* ScMgZr (space group P4/nmm): r2SCAN formation energy from the elements -0.02 eV atom⁻¹
* TlHfPS₅ (space group P1̄): r2SCAN+rVV10 formation energy from the elements -0.94 eV atom⁻¹
* Nb₂Co₂Zn (space group P4/mbm): r2SCAN formation energy from the elements -0.08 eV atom⁻¹
* ordered ZrAuIn₀.₅Al₀.₅ (space group Pm): r2SCAN formation energy from the elements -0.64 eV atom⁻¹
* Pt₈Zn₂Sn (space group C2/m): r2SCAN formation energy from the elements -0.33 eV atom⁻¹
* TaW₆Mo₅ (space group Immm): r2SCAN formation energy from the elements -0.04 eV atom⁻¹
* RbLi₂Br₃ (space group Immm): r2SCAN+rVV10 formation energy from the elements -1.82 eV atom⁻¹
* La₂AgPtO₆ (space group C2/m): r2SCAN formation energy from the elements -2.10 eV atom⁻¹
* C₁₄H₁₅N₃O₄ (space group P1̄): r2SCAN+rVV10 formation energy from the elements -0.23 eV atom⁻¹
* RaMnO2Br (space group Cmcm): r2SCAN+U formation energy from the elements -2.41 eV atom⁻¹
* Zr3Ag4Zn2 (space group Cccm): r2SCAN formation energy from the elements -0.16 eV atom⁻¹
* SrNi₆Sn₆ (space group Immm): r2SCAN formation energy from the elements -0.19 eV atom⁻¹
* Ni2RuSe4 (space group P-1): r2SCAN formation energy from the elements -0.35 eV atom⁻¹
* SnP₁₅ (space group P1̄): r2SCAN+rVV10 formation energy from the elements 0.05 eV atom⁻¹
* MgMn₃Se₄ (space group Pmn2₁): r2SCAN+rVV10 formation energy from the elements -1.03 eV atom⁻¹
* SnMo₅O₈ (space group P2₁/c): r2SCAN+U formation energy from the elements -1.57 eV atom⁻¹
* BaIn2As2 (space group P63/mmc): r2SCAN+rVV10 formation energy from the elements -0.80 eV atom⁻¹
* LaPdCuAl (space group R3m): r2SCAN formation energy from the elements -0.61 eV atom⁻¹
* NaSH·H₂O (space group C2/m): r2SCAN+rVV10 formation energy from the elements -0.94 eV atom⁻¹
* VMoRuPt (space group Pmmm): r2SCAN formation energy from the elements -0.30 eV atom⁻¹
* Ba₆Sn₂F (space group P2₁/c): r2SCAN formation energy from the elements -1.12 eV atom⁻¹
* La₃YS₄ (space group C2/m): r2SCAN formation energy from the elements -2.39 eV atom⁻¹
* CsNbBr6 (space group C2/c): r2SCAN+rVV10 formation energy from the elements -1.33 eV atom⁻¹
* GaNpCl₄ (space group R3̄m): r2SCAN+rVV10 formation energy from the elements -1.88 eV atom⁻¹